Computed values

AM05 predicts that TaV3CN in Imm2 (on the lattice of TaMo3CN) has a density of states within about 0.2 eV of the Fermi level of 0.985 states/eV per atom.